Ta2Pb in I4/mmm by SOGGA -> density of states within about 0.2 eV of the Fermi level 0.426 states/eV per atom, mean Fermi velocity 5.247 10⁵ m/s, shear modulus (Hill average) 83.06 GPa, Young's modulus (Hill average) 213.3 GPa, elastic constant C11 252.8 GPa, elastic constant C12 146.0 GPa
Mo2 Ta1 Ti1 in Fm-3m by GGA-PBEsol -> density of states within about 0.2 eV of the Fermi level 1.152 states/eV per atom, mean Fermi velocity 5.076 10⁵ m/s, shear modulus (Hill average) 48.79 GPa, Young's modulus (Hill average) 136.1 GPa, elastic constant C11 309.6 GPa, elastic constant C12 168.2 GPa
Cu1 Mo1 V2 in P4/nmm by GGA-PBEsol -> density of states within about 0.2 eV of the Fermi level 0.648 states/eV per atom
C1 Ga2 Ti6 in P4/mmm by HSE -> density of states within about 0.2 eV of the Fermi level 0.636 states/eV per atom, shear modulus (Hill average) 88.09 GPa, Young's modulus (Hill average) 220.2 GPa, elastic constant C11 277.9 GPa, elastic constant C12 85.31 GPa, elastic constant C13 95.74 GPa
ScAgAl in P-6m2 by GGA-PBEsol -> density of states within about 0.2 eV of the Fermi level 0.780 states/eV per atom, mean Fermi velocity 4.099 10⁵ m/s, shear modulus (Hill average) 52.02 GPa, Young's modulus (Hill average) 131.4 GPa, elastic constant C11 189.7 GPa, elastic constant C12 69.09 GPa
Au2 Si1 in Cmcm by TM (remark: doubtful: it relaxed to a cell whose proportions differ from the given one's by over 8%) -> density of states within about 0.2 eV of the Fermi level 0.261 states/eV per atom, energy relative to the Fm-3m structure 45.76 meV/atom
Al5 Ni1 Y3 in P-62m by GGA-PBEsol -> density of states within about 0.2 eV of the Fermi level 0.346 states/eV per atom, shear modulus (Hill average) 63.36 GPa, Young's modulus (Hill average) 153.1 GPa, elastic constant C11 157.8 GPa, elastic constant C12 47.77 GPa, elastic constant C13 58.77 GPa
Al1 B1 N1 P1 in Pmm2, -2% (010) biaxial strain by HSE -> density of states within about 0.2 eV of the Fermi level 0.135 states/eV per atom, mean in-plane stress, positive in tension -4.922 GPa
Hf2 Ir1 Pd1 in Fm-3m, in the unit cell of Hf<sub>2</sub>MnIr by GGA-PBEsol -> density of states within about 0.2 eV of the Fermi level 0.712 states/eV per atom
Ga2Se2Te in R-3m by r²SCAN+rVV10 -> density of states within about 0.2 eV of the Fermi level 0.256 states/eV per atom
Ni1 Pd1 Sn4 in P4/mmm, in the unit cell of PdAuSn<sub>4</sub> by HISS+SOC -> density of states within about 0.2 eV of the Fermi level 0.339 states/eV per atom
Ga4AlAsSb4 in R3m by TPSS -> density of states within about 0.2 eV of the Fermi level 0.034 states/eV per atom
As1 Pt5 Zr1 in P4/mmm by GGA-PBEsol -> density of states within about 0.2 eV of the Fermi level 0.389 states/eV per atom, shear modulus (Hill average) 54.62 GPa, Young's modulus (Hill average) 151.0 GPa, elastic constant C11 281.4 GPa, elastic constant C12 200.6 GPa, elastic constant C13 174.5 GPa
Pt3 Rh1 in P4/mmm by r²SCAN -> density of states within about 0.2 eV of the Fermi level 1.748 states/eV per atom, mean Fermi velocity 3.414 10⁵ m/s, Drude plasma energy (mean over directions) 7.598 eV, Drude plasma energy (in the basal plane) 7.844 eV, Drude plasma energy (along c) 7.080 eV, resistivity times mean free path, ρλ (mean over directions) 3.965 10⁻¹⁶ Ω m²
Br6 Mo1 Na2 in R-3, uniaxially strained by -1.5% along [11-20] by SOGGA -> density of states within about 0.2 eV of the Fermi level 0.611 states/eV per atom, spin polarisation near the Fermi level 100 %, largest spin moment on one atom 1.693 μB
Sn2GePb5 in Cmm2 by SCAN+rVV10 -> density of states within about 0.2 eV of the Fermi level 0.192 states/eV per atom
EuGe2-type BaSi<sub>2</sub>, uniaxially strained by -2.4% along [11-20] by r²SCAN -> density of states within about 0.2 eV of the Fermi level 0.282 states/eV per atom, mean Fermi velocity 5.738 10⁵ m/s, Drude plasma energy (mean over directions) 3.391 eV, resistivity times mean free path, ρλ (mean over directions) 28.99 10⁻¹⁶ Ω m², energy relative to the unstrained cell 4.398 meV/atom, uniaxial stress, positive in tension -2.444 GPa
Mo6 Nb1 Ta2 in P-31m by r²SCAN -> density of states within about 0.2 eV of the Fermi level 0.469 states/eV per atom
Se1 V1 in P6<sub>3</sub>/mmc, (0001) biaxial strain, ε<sub>∥</sub> = -2.4%, ε<sub>⊥</sub> = 0 by TPSS (remark: not the ground state) -> density of states within about 0.2 eV of the Fermi level 0.706 states/eV per atom, mean Fermi velocity 2.666 10⁵ m/s, spin polarisation near the Fermi level 44.40 %, largest spin moment on one atom 2.280 μB
Hf2 Rh1 Zr1 in P4/mmm, uniaxially strained by +1.6% along [110] by GGA-PBEsol -> density of states within about 0.2 eV of the Fermi level 0.906 states/eV per atom, mean Fermi velocity 3.547 10⁵ m/s, energy relative to the unstrained cell 2.031 meV/atom, uniaxial stress, positive in tension 2.118 GPa
Au2 Y3 in Cmmm, in the unit cell of Y<sub>3</sub>Cu<sub>2</sub> by r²SCAN+SOC -> density of states within about 0.2 eV of the Fermi level 0.797 states/eV per atom
Cu2 Pd1 in C2/m, uniaxially strained by +2.4% along [100] by GGA-PBEsol -> density of states within about 0.2 eV of the Fermi level 0.380 states/eV per atom, energy relative to the unstrained cell 2.498 meV/atom, uniaxial stress, positive in tension 2.592 GPa
WP in P-6m2 by r²SCAN -> density of states within about 0.2 eV of the Fermi level 0.367 states/eV per atom, mean Fermi velocity 7.005 10⁵ m/s, Drude plasma energy (mean over directions) 6.002 eV, Drude plasma energy (in the basal plane) 5.598 eV, Drude plasma energy (along c) 6.737 eV, resistivity times mean free path, ρλ (mean over directions) 10.56 10⁻¹⁶ Ω m²
orthorhombic WP<sub>2</sub> by MS2 -> density of states within about 0.2 eV of the Fermi level 0.177 states/eV per atom
Au1 Ga1 Mg1 Y1 in F-43m by GGA-PBEsol (remark: doubtful) -> density of states within about 0.2 eV of the Fermi level 0.335 states/eV per atom, mean Fermi velocity 8.335 10⁵ m/s
Cu7 Sn1 in Fm-3m by HSE -> density of states within about 0.2 eV of the Fermi level 0.249 states/eV per atom, shear modulus (Hill average) 45.42 GPa, Young's modulus (Hill average) 120.8 GPa, elastic constant C11 144.9 GPa, elastic constant C12 104.8 GPa, elastic constant C44 77.75 GPa
C1 Sc3 Zn1 in Pm-3m by TASK (remark: doubtful: the average over energy may be far from the value at the Fermi level itself, and can even change the other way) -> density of states within about 0.2 eV of the Fermi level 1.018 states/eV per atom
TiZrHfSe6 in P3m1, No. 156, on the lattice of HfZrTiS6 by DFT-LDA -> density of states within about 0.2 eV of the Fermi level 0.235 states/eV per atom
In1 Ni6 Sn1 in P-6m2 by r²SCAN+SOC -> density of states within about 0.2 eV of the Fermi level 1.027 states/eV per atom
Cd2 Hg1 Sn2 Te5 in Imm2 by r²SCAN+SOC (remark: doubtful) -> density of states within about 0.2 eV of the Fermi level 0.251 states/eV per atom
Al2In2PAs3 in C2/m, +1.2% biaxial strain in the (001) plane by DFT-LDA -> density of states within about 0.2 eV of the Fermi level 0.419 states/eV per atom
Cu1 Ir1 Sr1 Zn1 in R3m by HSE -> density of states within about 0.2 eV of the Fermi level 0.317 states/eV per atom, mean Fermi velocity 6.158 10⁵ m/s